First-principles data

1. monoclinic Cs2HfCl4Br2 (C2/m, #12), (100) face, 6.4 Å film: r2SCAN surface energy σ 0.12 J/m^2
2. FePdNi (P-6m2): HSE06 computed bandgap energy 0.00 eV